Simulation summary

According to one-shot HSE06 on r2SCAN+rVV10 orbitals and geometries, a free-standing (010) slab of polar orthorhombic (Pca21) Hf0.5Zr0.5O2 with 6 cation layers (c as the polar axis, Hf layers alternating with Zr layers, each surface carrying 2 adsorbed H2O per 27 Å²) (remark: not checked against measurements; sensitive to the arrangement of H; the k-mesh can miss a band edge) has an electron affinity averaged over both surfaces of 2.18 eV.

At the one-shot HSE06 on r2SCAN+rVV10 orbitals and geometries level, a free-standing (111) film of 3 cation layers cut from polar orthorhombic (Pca21) ZrO2 (polar axis c, with 4 H2O taken up on each face and 1 × (H⁺ taken off on the positive face and H⁺ added on the negative face) per 46 Å² cell) (remark: not checked against measurements; some molecules are loosely bound and turn easily; sensitive to the arrangement of H; the k-mesh can miss a band edge) shows a depth of the bulk conduction band minimum below the vacuum level of the positive polar face of 1.41 eV.